DFT results

gaseous WO2H(OiPr)⁻, doublet, anion of: hydrido(isopropoxo)dioxotungsten; ωB97X-D3(BJ); zero-point energy correction 3.006 eV
gaseous BCpCl2⁻, doublet, anion of: dichloro(cyclopentadienyl)borane; ωB97X-D3(BJ); zero-point energy correction 2.383 eV
gaseous AlH(SiH3)⁻, singlet, anion of: hydrido(silyl)aluminium; ωB97X-D3(BJ); zero-point energy correction 0.753 eV; lowest vibrational frequency in the harmonic approximation 98 cm-1; maximum harmonic vibrational wavenumber 2067 cm-1
gaseous Sn(vinyl)3⁻, singlet, anion of: trivinyltin; ωB97X-D3(BJ); zero-point energy correction 3.349 eV
gaseous SnH2I, name: dihydridoiodotin; ωB97X-D3(BJ); zero-point energy correction 0.356 eV
gaseous TeMe(SMe)⁺, doublet, cation of: (methanethiolato)(methyl)tellurium; ωB97X-D3(BJ); zero-point energy correction 2.082 eV
gaseous SnS2, name: tin disulfide; ωB97X-D3(BJ); zero-point energy correction 0.079 eV
gaseous InMe2(O2CH)⁻, doublet, rearranged, anion of: (formato)dimethylindium; ωB97X-D3(BJ); zero-point energy correction 2.503 eV
gaseous B(SiH3)⁻, doublet, anion of: (silyl)boron; ωB97X-D3(BJ); zero-point energy correction 0.630 eV; lowest vibrational frequency in the harmonic approximation 348 cm-1; maximum harmonic vibrational wavenumber 2091 cm-1
gaseous SeI3⁺, singlet, cation of: selenium triiodide; ωB97X-D3(BJ); zero-point energy correction 0.065 eV
gaseous TaCl3(OEt)⁻, singlet, anion of: trichloro(ethoxo)tantalum; ωB97X-D3(BJ); zero-point energy correction 2.007 eV
gaseous CH2=CMeCOOMe⁺, doublet, cation of: methyl methacrylate; ωB97X-D3(BJ); zero-point energy correction 3.314 eV
gaseous [ZnF2]2, name: zinc difluoride dimer; ωB97X-D3(BJ); zero-point energy correction 0.233 eV; lowest vibrational frequency in the harmonic approximation 54 cm-1; maximum harmonic vibrational wavenumber 678 cm-1
gaseous AlH2(OSiMe3)⁺, doublet, cation of: dihydrido(trimethylsiloxo)aluminium; ωB97X-D3(BJ); zero-point energy correction 3.459 eV
gaseous InMe2(vinyl)⁺, doublet, cation of: dimethyl(vinyl)indium; ωB97X-D3(BJ); zero-point energy correction 3.031 eV
gaseous ScMe3, name: trimethylscandium; ωB97X-D3(BJ); zero-point energy correction 2.725 eV
gaseous AsH3, name: arsine; ωB97X-D3(BJ); zero-point energy correction 0.609 eV
gaseous Ru(C6H6)(C4H6)⁻, doublet, anion of: (benzene)(butadiene)ruthenium; ωB97X-D3(BJ) (remark: the ion is at best metastable); zero-point energy correction 5.092 eV
gaseous Hf(MeCp)(NMe2), name: (dimethylamido)(methylcyclopentadienyl)hafnium; ωB97X-D3(BJ) (remark: a ground state's spin is unsure); zero-point energy correction 5.268 eV
gaseous CdS⁺, doublet, cation of: cadmium monosulfide; ωB97X-D3(BJ); zero-point energy correction 0.023 eV; harmonic vibrational frequency 366 cm-1
gaseous HfBr(NMe2)2, name: bromobis(dimethylamido)hafnium; ωB97X-D3(BJ); zero-point energy correction 4.473 eV
gaseous C2F5Br⁻, doublet, anion of: bromopentafluoroethane; ωB97X-D3(BJ); zero-point energy correction 0.662 eV; lowest vibrational frequency in the harmonic approximation 50 cm-1; maximum harmonic vibrational wavenumber 1346 cm-1
gaseous GaMe2Cl⁻, doublet, anion of: chlorodimethylgallium; ωB97X-D3(BJ); zero-point energy correction 1.941 eV
gaseous Mg(OAc)⁺, singlet, cation of: (acetato)magnesium; ωB97X-D3(BJ); zero-point energy correction 1.422 eV; lowest vibrational frequency in the harmonic approximation 64 cm-1; maximum harmonic vibrational wavenumber 3212 cm-1
gaseous TaCl4(OSiMe3), name: tetrachloro(trimethylsiloxo)tantalum; ωB97X-D3(BJ); zero-point energy correction 3.310 eV
gaseous PdI⁻, singlet, anion of: palladium monoiodide; ωB97X-D3(BJ); zero-point energy correction 0.011 eV; harmonic vibrational frequency 179 cm-1
gaseous ScO(OH)⁺, doublet, cation of: hydroxooxoscandium; ωB97X-D3(BJ); zero-point energy correction 0.402 eV
gaseous CH2Br2⁺, doublet, rearranged, cation of: dibromomethane; ωB97X-D3(BJ); zero-point energy correction 0.775 eV; lowest vibrational frequency in the harmonic approximation 199 cm-1; maximum harmonic vibrational wavenumber 3278 cm-1
gaseous Si(CF3)Cl⁻, doublet, anion of: chloro(trifluoromethyl)silicon; ωB97X-D3(BJ); zero-point energy correction 0.398 eV; lowest vibrational frequency in the harmonic approximation 58 cm-1; maximum harmonic vibrational wavenumber 1156 cm-1
gaseous Si(SiH3)F3, name: trifluoro(silyl)silane; ωB97X-D3(BJ); zero-point energy correction 0.944 eV; lowest vibrational frequency in the harmonic approximation 74 cm-1; maximum harmonic vibrational wavenumber 2274 cm-1
gaseous MgCp(SMe)⁺, doublet, cation of: (cyclopentadienyl)(methanethiolato)magnesium; ωB97X-D3(BJ); zero-point energy correction 3.349 eV
gaseous Mo(CO)5(N2)⁺, doublet, cation of: pentacarbonyl(dinitrogen)molybdenum; ωB97X-D3(BJ); zero-point energy correction 1.319 eV